## O monovacancy close to the am-SiO2/beta-Ga2O3(-201) heterointerface, 2.9 Å into the β-Ga2O3 from interface 1, total charge +1, reaction: H in the O vacancy → the vacancy + H on a nearby anion
HSE06 + transition-state theory with a kT/h prefactor results
remark: one path at one site in one model; not checked against measurements
log10 of the zero-point-corrected forward rate per second (at 125 °C): -13.6
log10 of the zero-point-corrected forward rate per second (at 400 °C): -2.5
log10 of the zero-point-corrected reverse rate per second (at 125 °C): -3.5
log10 of the zero-point-corrected reverse rate per second (at 400 °C): 3.4

## dangling bond of C3≡Si• type near the SiO2/4H-SiC(11-20) interface, 0.8 Å into the 4H-SiC from interface 1, total charge 0, reaction: Si-H + HF → Si-F + H2
r²SCAN + transition-state theory with a kT/h prefactor results
remark: one path at one site in one model; not checked against measurements
log10 of the zero-point-corrected forward rate per second (at 125 °C): -10.4
log10 of the zero-point-corrected forward rate per second (at 400 °C): -0.6
log10 of the zero-point-corrected reverse rate per second (at 125 °C): -4.0
log10 of the zero-point-corrected reverse rate per second (at 400 °C): 3.1